amorphous InGaZnO4 of low density (4.75 g/cm³), In atom (bonded to 5 O; 2.91 Å from the defect) at interstitial H (charge -1; as H on metal; nearest metals Ga at 1.6 Å, In at 2.9 Å, Zn at 2.9 Å, In at 3.1 Å and Zn at 3.1 Å) by HSE06 on r2SCAN geometries (remark: such values missed their lab check, which had only other elements; a learned potential made the glass; the structure isn't a minimum in HSE06; usually not the lowest form at this charge; includes a lasting rearrangement of the glass) → ¹¹⁵In C_Q 295 MHz